Formula; Symmetry; Case; Functional; Remark; Result
Ni2Al3; P-3m1; Al vacancy defect; r2SCAN + transition-state theory with r2SCAN vibrations; this method missed its lab check on diffusion in compounds; base-10 logarithm of the c-axis defect diffusivity in cm²/s at 300 °C -10.6
NbSi2 (niobium disilicide); P6222; Nb vacancy defect; r2SCAN + transition-state theory with r2SCAN vibrations; "this method missed its lab check on diffusion in compounds; a lower path may exist"; base-10 logarithm of the c-axis defect diffusivity in cm²/s at 300 °C -41.6
ZrAl; Cmcm; Al_Zr–V_Zr defect complex; RPBE + transition-state theory with r2SCAN vibrations; "the same calculation in r2SCAN missed its lab check on diffusion in compounds; its lowest form is Al vacancy plus 2 × Al on Zr's site; a lower path may exist"; log10 of the defect diffusion coefficient along the b axis in cm²/s at 300 °C -18.6
Pd2Si (palladium silicide); P-62m; Si_Pd–V_Pd defect complex; PBEsol + transition-state theory with r2SCAN vibrations; "the same calculation in r2SCAN missed its lab check on diffusion in compounds; its lowest form is 2 × Pd vacancy plus Si interstitial; the vibrations may not be converged with the k-points; a lower path may exist; may depend on the cell's size; the crystal distorts easily, so it may depend on the cell; may be far off, as the crystal is nearly unstable"; base-10 logarithm of the c-axis defect diffusivity in cm²/s at 300 °C -12.6
the Al adatom on Al/Li-terminated L12 Al3Li(110); -; top atoms shifted to the lowest form found in the cut's own cell; RPBE + transition-state theory with r2SCAN vibrations; "the same calculation in r2SCAN missed its lab check on pure metals' adatoms; its lowest form is Al on Li's site plus Li adatom; this form of the face wouldn't be stable in equilibrium"; "log10 of the surface-defect hopping diffusivity in cm²/s at 300 °C, parallel to [001] -4.2; lg(δD) for surface mass transport parallel to [001], δD in cm³/s, T = 100 °C, stoichiometric crystal -17.4; lg(δD) for surface mass transport parallel to [001], δD in cm³/s, T = 300 °C, stoichiometric crystal -14.8; lg(δD) for surface mass transport parallel to [001], δD in cm³/s, T = 400 °C, stoichiometric crystal -14.1"
atomic Rh adsorbed on the Al-terminated (111) facet of RhAl (structure type CsCl); -; bulk-truncated surface, most stable termination; PBEsol + transition-state theory with r2SCAN vibrations; "the same calculation in r2SCAN missed its lab check on pure metals' adatoms; this ideal face wouldn't be stable in equilibrium"; "log10 of the defect diffusivity in cm²/s at 300 °C -21.6; log10(δD_s / cm³ s⁻¹) at 100 °C, stoichiometric crystal -43.9; log10(δD_s / cm³ s⁻¹) at 300 °C, stoichiometric crystal -31.9; log10(δD_s / cm³ s⁻¹) at 400 °C, stoichiometric crystal -28.5"
Ti5Si3 (pentatitanium trisilicide); P63/mcm; Ti self-interstitial; PBEsol + transition-state theory with r2SCAN vibrations; "the same calculation in r2SCAN missed its lab check on diffusion in compounds; its lowest form is Ti on Si's site plus Si interstitial; a lower path may exist"; log10 D_defect (cm²/s) at 300 °C, in-plane (⊥ c) -23.5
Cu3Al; Pmmn; Cu on Al's site paired with one Al vacancy, with the a axis shorter than b; r2SCAN + transition-state theory with r2SCAN vibrations; "this method missed its lab check on diffusion in compounds; its lowest form is Cu vacancy plus 2 × Cu on Al's site"; base-10 logarithm of the a-axis defect diffusivity in cm²/s at 300 °C -11.4